CdHg₂Te₄Zn (Pmm2, #25); MACE-MPA-0 (machine-learned potential); formation energy -0.33 eV per atom